First-principles data

Task: estimate the r2SCAN+rVV10 result for Rb3Ac3NpSe8 (No. 166).
Answer: average QTAIM atomic volume of Rb 29.6 Å^3, average QTAIM atomic volume of Ac 26.4 Å^3, average QTAIM atomic volume of Np 20.8 Å^3 and average QTAIM atomic volume of Se 42.4 Å^3

Task: estimate the r2SCAN+rVV10 result for Rb2AgVTe4 (No. 70).
Answer: Rb 4p PDOS per atom integrated over occupied states 6.0, Rb 4p-band center vs. VBM (occupied states) -11.18 eV, Ag 4d PDOS per atom integrated over occupied states 9.8, Ag 4d-band center vs. VBM (occupied states) -4.26 eV, V 3d PDOS per atom integrated over occupied states 3.9 and V 3d-band center vs. VBM (occupied states) -1.89 eV